Calculated properties

beryllium osmium silicide (BeOsSi) [I4mm, tetragonal] by DFT-PBEsol -> directionally averaged hole effective mass (harmonic mean) 0.309 m0, Voigt–Reuss–Hill shear modulus 201.2 GPa, modulus of elasticity (Hill average) 477.5 GPa, c11 475.6 GPa, c12 139.2 GPa
Ge₃SSeTe [P1, triclinic], neutral interstitial Li (Liᵢ), 36-atom cell, from the pure elements by r2SCAN+rVV10 -> defect formation energy -0.45 eV